Computed values

r2SCAN+rVV10 with HSE06 band edges gives Al$_2$O$_3$(01-12) [R-3c]/RbI(110) [Fm-3m], coincidence cell 2 a valence band discontinuity ΔE$_v$ (positive if higher in Al$_2$O$_3$) of -1.57 eV and a conduction band discontinuity ΔE$_c$ (positive if higher in Al$_2$O$_3$) of 2.02 eV.